Ag2Zr (I4/mmm) (on the lattice of YAg2) was studied in MS2, where its density of states within about 0.2 eV of the Fermi level equals 0.608 states/eV per atom and its mean Fermi velocity equals 2.172 10⁵ m/s.